First-principles data

CaNaBN2 in I-4m2 | HSE06 | calculated band gap 3.00 eV
Mn4Ru3Ga2 in P-1 | r2SCAN | bulk modulus K 148 GPa
PtC6N4H12Cl2 in P-1 | r2SCAN+rVV10 | ρ 2.54 g/cc | energy relative to competing phases 294 meV/atom | cohesive energy 4.22 eV per atom
FeBiSr2Se5 in Pnma, neutral point defect V_{Bi} | r2SCAN+rVV10 | vacancy-induced Δμ_tot 1 μ_B
IrMgGe in Pnma, neutral point defect V_{Mg} | r2SCAN | vacancy-induced Δμ_tot 0.00 μ_B
ZrK2Te3 in P21/c | r2SCAN | ρ 4.12 g/cc | energy relative to competing phases -19 meV/atom | cohesive energy 3.59 eV per atom
NpCe3O8 in R-3m | r2SCAN | modulus of rigidity 76 GPa | E 201 GPa
MgLiBN2 in I-4m2 | r2SCAN | ρ 1.85 g/cc | energy relative to competing phases -22 meV/atom | cohesive energy 4.89 eV per atom; vs experimental value: MgLiBN2 (tetragonal): density = 1.81 g/cm³ (X-ray density)
chalcopyrite SnCdSb2(111) slab | r2SCAN+rVV10 | surface energy γ 0.62 J/m²
HgInAlSe4 in I-4 | r2SCAN+rVV10 | bulk modulus K 37 GPa
Bi6MoO12 in R-3 | HSE06 | calculated band gap 2.88 eV
Pt6Ca8SbBF48 in R-3, NSP calculation | r2SCAN0 | V/N 14.0 Å³/atom